compound	symmetry	case	method	remark	result
BaZrAs₂O₈	P3̄, No. 147	tin substitutional on arsenic, 1 in 6	HLE17	-	net spin moment of the cell 0.997 μB; largest spin moment on one atom 0.735 μB
Fe₃Al₂Si₃ (iron aluminum silicide)	P1̄, No. 2	tellurium substitutional on aluminum (13-fold site), 1 in 8	TASK	doubtful	net spin moment of the cell 3 μB; largest spin moment on one atom 1.363 μB
W₃MoS₇Te	P3m1, No. 156	chlorine substitutional on sulfur (site 2 of 7), 1 in 28	HSE06+D3(BJ)	doubtful	net spin moment of the cell 1 μB
In₅Ga₂P₅As₂	Cm, No. 8	neutral vacancy on the arsenic sublattice (next to 3 Ga and 1 In), 42-atom cell	LDA	doubtful	net spin moment of the cell 0.000 μB; largest spin moment on one atom 0.000 μB
AgInGeO₄	I4̄, No. 82	neutral vacancy on the germanium sublattice, 28-atom cell	r²SCAN	-	net spin moment of the cell 2 μB; largest spin moment on one atom 0.212 μB
Li₂PbGeCl₆	R3, No. 146	neutral germanium-on-chlorine antisite (site 2 of 2), 40-atom cell	BEEF-vdW	-	net spin moment of the cell 0.999 μB; largest spin moment on one atom 0.306 μB
CsK₂PdF₅ (cesium potassium palladium fluoride)	P4/mbm, No. 127	neutral vacancy on the fluorine sublattice (6-fold site), 36-atom cell	GGA-PBEsol	-	net spin moment of the cell 1 μB; largest spin moment on one atom 0.545 μB
barium indate (Ba₂In₂O₅)	Pmm2, No. 25	neutral vacancy on the indium sublattice (4-fold site), 36-atom cell	r²SCAN	doubtful: the moment doesn't fit the electron count, so bands are partly filled on this k-mesh	net spin moment of the cell 2.333 μB; largest spin moment on one atom 0.714 μB
CrZnSF₅	P1, No. 1	neutral chromium-on-zinc antisite (3-fold site), 32-atom cell	GGA-PBEsol	-	net spin moment of the cell 14 μB; largest spin moment on one atom 2.476 μB
InGaSSe	R3m, No. 160	neutral vacancy on the indium sublattice (next to 1 Ga and 3 S), 32-atom cell	r2SCAN+D3(BJ)-ATM	-	net spin moment of the cell 0.989 μB; largest spin moment on one atom 0.138 μB
open-framework silicon (Si24)	-	magnesium at a substitutional site (site 3 of 3), 1 in 60	optB86b-vdW	doubtful: the moment doesn't fit the electron count, so bands are partly filled on this k-mesh	net spin moment of the cell 0.524 μB; largest spin moment on one atom 0.053 μB
two-layer pseudowollastonite (calcium metasilicate)	C2/c, No. 15	silver substitutional on calcium (site 2 of 2), 1 in 6	r2SCAN+rVV10	-	net spin moment of the cell 1 μB; largest spin moment on one atom 0.517 μB
Na₂LiScCl₆ (sodium lithium scandium chloride)	R3, No. 146	neutral vacancy on the chlorine sublattice (site 2 of 2), 40-atom cell	GGA-PBEsol	-	net spin moment of the cell 1 μB; largest spin moment on one atom 0.246 μB
HfTi₂Pt₄Sb₄ (hafnium titanium platinum antimonide)	I4̄2m, No. 121	niobium substitutional on titanium, 1 in 8	GGA-PBEsol	doubtful	net spin moment of the cell 0.224 μB; largest spin moment on one atom 0.086 μB
SnSi₅Ge₆	P2, No. 3	neutral silicon interstitial, 24-atom cell	HSE	doubtful	net spin moment of the cell 0.500 μB; largest spin moment on one atom 0.035 μB
intermetallic CoNi₂AgAl₄	P4/mmm, No. 123	neutral vacancy on the cobalt sublattice, 32-atom cell	GGA-PBEsol	doubtful	net spin moment of the cell 0.000 μB
HfSn₃S₈ (hafnium tin sulfide)	Pm, No. 6	neutral vacancy on the tin sublattice (site 1 of 3), 24-atom cell	r²SCAN	doubtful	net spin moment of the cell 0.117 μB; largest spin moment on one atom 0.023 μB
SiS2	P21/c	In substituting for Si, 25% In	rVV10	-	net spin moment of the cell 1 μB; largest spin moment on one atom 0.195 μB
bismuth niobate (BiNbO₄)	C2/c, No. 15	tungsten substitutional on niobium, 1 in 4	rMS-RPBEl	-	net spin moment of the cell 0.999 μB; largest spin moment on one atom 0.656 μB
sodium niobate (NaNbO₃)	R3c, No. 161	cadmium substitutional on sodium, 1 in 8	r²SCAN	doubtful	net spin moment of the cell 0.331 μB; largest spin moment on one atom 0.043 μB
Ca3ZnMnO6	R-3c	In substituting for Zn, 1 in 4	vdW-DF	not the ground state	net spin moment of the cell 11 μB; largest spin moment on one atom 2.467 μB
Cd₃Zn₅S₄Te₄	P3m1, No. 156	antimony substitutional on tellurium (site 4 of 4), 1 in 12	HSE	doubtful	net spin moment of the cell 0.001 μB; largest spin moment on one atom 0.000 μB
Sr₂LaTaO₆ (strontium lanthanum tantalum oxide)	P2₁/c, No. 14	neutral tantalum-on-lanthanum antisite, 40-atom cell	GGA-PBEsol	doubtful: the moment doesn't fit the electron count, so bands are partly filled on this k-mesh	net spin moment of the cell 0.826 μB; largest spin moment on one atom 0.215 μB
Zr₃GeO₈	I4̄2m, No. 121	rhenium substitutional on zirconium (4-fold site), 1 in 12	r2SCAN+rVV10	-	net spin moment of the cell 1 μB; largest spin moment on one atom 0.542 μB